| Crystal | Case | Theory | Remark | Reaction energy without zero-point or thermal corrections [eV] | Reaction free energy at 200 °C with each gas at 1 bar [eV] | Reaction free energy at 300 °C with each gas at 1 bar [eV] | Reaction free energy at 400 °C with each gas at 1 bar [eV] |
|---|---|---|---|---|---|---|---|
| the reaction MoO2I2(g) + Si2H6(g) → Mo(s) + 2 SiO(g) + 3 H2(g) + 2 I(g) | - | RPBE//rev-vdW-DF2 | this method missed its lab check, putting depositions too far uphill | 5.49 | 2.58 | 2.00 | 1.43 |
| reaction Ru(CH2CHCHCH2)(PhEt)(g) + 5 H2(g) → Ru(s) + PhEt(g) + 4 CH4(g) | PhEt: ethylbenzene | r2SCAN+rVV10//rev-vdW-DF2 | this method missed its lab check, putting depositions too far uphill | -6.03 | -5.10 | -5.06 | -5.00 |